Calculated properties

formula & space group & system & method & remark & result \\
\hline
Li₂B₆O₉F₂ & #9 & Mn-on-Li substitution (Mn_Li) & HSE06 hybrid DFT & - & (+2/+1) charge transition level above the VBM 0.09 eV; (+2/+1) charge transition level below the CBM 8.03 eV; (+1/-1) charge transition level above the VBM 5.73 eV; (+1/-1) charge transition level below the CBM 2.39 eV; (-1/-3) charge transition level above the VBM 7.63 eV; (-1/-3) charge transition level below the CBM 0.49 eV \\
CaO & - & Ca vacancy diffusion, rock-salt, charge state -2 & CCSD(T) embedded in RPA+ & not checked against measurements & migration barrier for the shortest hop (3.39 Å) 2.18 eV \\